## Li₃SbSe₂S₂ in Fmm2
TPSSh results
computed energy band gap: 2.47 eV

## ordered Zn₀.₅Mg₀.₅Se₀.₂₅Te₀.₇₅ in R3m
evGW@r2SCAN results
computed energy band gap: 3.09 eV

## Na₂AlI₃ in Immm
SCAN results
computed energy band gap: 1.94 eV

## RbPtO₆I in P312
evGW@r2SCAN results
computed energy band gap: 5.08 eV